Computed values

silicon diarsenide [C2/m] by r2SCAN+rVV10 shifted to the HSE06 gap -> static index of refraction (electronic only) 3.26, electronic part of the relative permittivity (εel) 10.6, index of refraction at 589 nm 3.70, zero-frequency electronic birefringence Δn(0) 0.187, birefringence Δn at 589 nm 0.351, energy at which direct absorption first reaches 1 per micrometre 1.54 eV
Mn7Hf2 [C2/m] by r²SCAN -> density of states at the Fermi level with spin-orbit coupling 0.80 per eV per atom, binding energy per atom relative to free atoms (SOC included) 3.92 eV atom⁻¹
CsRuAs2O8 [P-3] by r²SCAN -> shortest As–O distance 1.63 Å, shortest Ru–O distance 1.94 Å, shortest Cs–O distance 3.16 Å
PuPaMgO6 [P-31c] by r2SCAN shifted to the HSE06 gap -> static index of refraction (electronic only) 2.15, electronic part of the relative permittivity (εel) 4.61, index of refraction at 589 nm 2.22, zero-frequency electronic birefringence Δn(0) 0.038, birefringence Δn at 589 nm 0.041, Abbe's number 19
UNa3F7 [Cm] by HSE -> calculated minimum direct band gap 3.57 eV
Ba2SeICl [P3m1] by r2SCAN+rVV10 shifted to the HSE06 gap -> no(589 nm) 2.04, refractive index for 589 nm light polarised parallel to the c-axis 2.06
Pa2BiTlO8 [I-4] by r²SCAN -> n(Tl 6s) per atom summed over filled states 0.8, centre of gravity of the occupied Tl 6s states with respect to the top of the valence band -6.07 eV, n(Tl 6p) per atom summed over filled states 0.7, centre of gravity of the occupied Tl 6p states with respect to the top of the valence band -3.81 eV, n(Bi 6s) per atom summed over filled states 1.8, centre of gravity of the occupied Bi 6s states with respect to the top of the valence band -7.88 eV
Ta2NaRbO6 [P4/mmm] by HSE -> calculated VBM–CBM gap 3.6 eV
Pd6RuV2 [C2/m] by r²SCAN -> average partial charge on vanadium by Bader partitioning 1.23 e, average partial charge on ruthenium by Bader partitioning -0.21 e, average partial charge on palladium by Bader partitioning -0.37 e
Pd3Au4Zn2 [Immm] by r²SCAN -> ratio of absorption cross-section to particle volume for a small sphere suspended in water at wavelengths of 400 to 700 nm 22 μm²/μm³, ratio of absorption cross-section to particle volume for a small sphere suspended in water at wavelengths of 700 to 1350 nm 5.1 μm²/μm³
YNiO3 [P63cm] by r2SCAN+U -> maximum spin moment within an atomic sphere 1.13 μ_B, avg. spin splitting (VBM − 1 eV to VBM) 0.008 eV, average spin splitting in the lowest 1 eV of unoccupied states 0.00 eV, largest transport spin polarization 0.0 %, E(best non-AM order) − E(best AM order) 0.1 meV per magnetic atom; vs measured: YNiO3 (monoclinic perovskite, P21/c): ordered moment = 0.7 μB (for Ni, Ni4+ site of charge-disproportionated structure)
GaInZnZr [Pmmm] by r²SCAN -> bare Drude plasma energy 5.72 eV, lowest unscreened intraband plasma energy over electric-field directions 5.50 eV, position of the lowest plasmon resonance 14.16 eV, solar-weighted absorptance of an optically thick sample 44 %, visible light transmittance of a 10 nm film 13 %, width of the photon-energy range with hyperbolic dispersion 0.00 eV
TlMnSbI6 [P312] by r2SCAN+U+rVV10 -> mean atomic volume 41 Å³ per atom
Al3GaCa4 [Pmm2] by r²SCAN -> Re(ε) at 633 nm -7.2, imaginary permittivity ε″ at 633 nm 14
CuHf4N3 [R-3m] by r²SCAN -> copper 3d density of states at the Fermi energy per eV per copper atom 0.053, hafnium 5d density of states at the Fermi energy per eV per hafnium atom 0.35, nitrogen 2p density of states at the Fermi energy per eV per nitrogen atom 0.090
PbKBrF2 [Cmcm] by r²SCAN -> n(Br 4p) per atom summed over filled states 5.6, centre of gravity of the occupied Br 4p states with respect to the top of the valence band -0.57 eV, n(F 2p) per atom summed over filled states 5.7, centre of gravity of the occupied F 2p states with respect to the top of the valence band -3.00 eV
Cr3W2B4 [P21/c] by r²SCAN -> g(EF) 0.55 per eV per atom
AlCu3 [P63/mmc] by r²SCAN -> bulk resistivity times mean free path along the axis where the product is largest 8.97 ×10⁻¹⁶ Ω m²
Ge2MoO6 [C2/c] by r2SCAN+U -> energy separation between the spin-up and spin-down valence band maxima 1.65 eV, opposite-spin CBM relative to the overall CBM 0.99 eV
Rh2Sr2Sb [C2/c] by r²SCAN -> Vzz(Sb) -3.52 ×10²¹ V/m², electric field gradient asymmetry η at the antimony nucleus 0.91, abs(CQ) for Sb 46.2 MHz, highest Sb NQR frequency 12.4 MHz
CdHgCs2F6 [Fm-3m] by r²SCAN -> electron density-of-states effective mass 0.43 m_0, electron effective density of states (Nc) at 300 K 7.1e+18 cm⁻³, splitting between the lowest and second-lowest conduction bands 4.53 eV, hole effective mass mp* 1.0 m_0, density of states effective mass of holes 6.7 m_0, VB effective density of states at 300 K 4.4e+20 cm⁻³
Al3Ag2 [R-3m] by r²SCAN -> wavelength of the reflectance dip 440 nm, R_min at the reflectivity dip 72 %
Ce2SeCl2F2 [R-3m] by r2SCAN+rVV10 -> Vzz(F) -4.86 ×10²¹ V/m², electric field gradient asymmetry η at the fluorine nucleus 0.01
Al3GaMg [P21/m] by r²SCAN -> enthalpy of formation 0.0 eV atom⁻¹
AlPdCaBa [R3m] by r2SCAN+rVV10 (remark: metallic, and in good metals electrons carry most of the heat) -> bulk modulus divided by modulus of rigidity 3.64, longitudinal speed of sound 2.86 km s⁻¹, shear-wave speed cs 1.28 km s⁻¹, mean sound speed 1.45 km s⁻¹, Debye characteristic temperature 134 K, minimum phonon thermal conductivity 0.29 W m⁻¹ K⁻¹
Li2CuUSe4 [P2/m] by r²SCAN -> enthalpy of formation -1.1 eV atom⁻¹
RuBi4 [P4/nbm] by r2SCAN+rVV10 -> ε2 at 0.5 eV excluding the intraband (Drude) term 78, ε2 at 0.75 eV excluding the intraband (Drude) term 51, ε2 at 1 eV excluding the intraband (Drude) term 37, ε2 at 1.25 eV excluding the intraband (Drude) term 28, ε2 at 1.5 eV excluding the intraband (Drude) term 24, ε2 at 2 eV excluding the intraband (Drude) term 28
Ta2Li8O9 [P-1] by r2SCAN shifted to the HSE06 gap -> static index of refraction (electronic only) 1.86, electronic part of the relative permittivity (εel) 3.45, index of refraction at 589 nm 1.89, zero-frequency electronic birefringence Δn(0) 0.022, birefringence Δn at 589 nm 0.025, Abbe's number 40
NiAs-type nickel polonide by r²SCAN -> g(EF) 0.60 per eV per atom
AgYBaS3 [C2/m] by r2SCAN+rVV10 -> bulk modulus divided by modulus of rigidity 2.05, longitudinal speed of sound 4.65 km s⁻¹, shear-wave speed cs 2.53 km s⁻¹, mean sound speed 2.82 km s⁻¹, Debye characteristic temperature 289 K, minimum phonon thermal conductivity 0.64 W m⁻¹ K⁻¹
palladium(II) sulfate [Cc] by r2SCAN+rVV10 -> K0 36 GPa
NiRhPd [I4mm] by r2SCAN + SOC -> MCA constant 1.58 MJ/m³, magnetic anisotropy ΔE 0.20 meV per magnetic atom, μ₀H_K 6.3 T, magnetic hardness parameter √(K/(μ₀M_s²)) 2.23, theoretical (BH)_max 79 kJ/m³, net spin magnetization 0.63 T